DFT results

a-Ta0.58Si0.25Hf0.17O2.29; r2SCAN+rVV10 (remark: a learned potential made the glass); κ_min (Cahill-Pohl, 300 K) 0.73 W/m·K; Cahill-Pohl lower limit to the thermal conductivity at high T 0.78 W/m·K; longitudinal acoustic (LA) sound velocity vLA 3.86 km s⁻¹; shear wave speed 2.25 km s⁻¹
a-Ge48S12Sb9Se31; r2SCAN with HSE06's shift (remark: a learned potential made the glass); n(1550 nm) 3.957
a-O0.6667Zr0.3333, barium substituting for zirconium (Ba(Zr)); HSE06 (remark: this method missed its lab check; a learned potential made the glass; only 3 of 6 sites gave a value); σ[ε_vert(-2→-1) − E_VBM] over sites 0.04 eV
a-O0.5714In0.1429Ga0.1429Zn0.1429, phosphorus substituting for oxygen (P(O)), averaged over sites; HSE06 (remark: this method missed its lab check; a learned potential made the glass); ε_vert(0→+1) − E_VBM 0.64 eV; vertical transition level (0 → +1), depth below the conduction band minimum 2.07 eV; ε_vert(-1→0) − E_VBM 0.90 eV; vertical transition level (-1 → 0), depth below the conduction band minimum 1.79 eV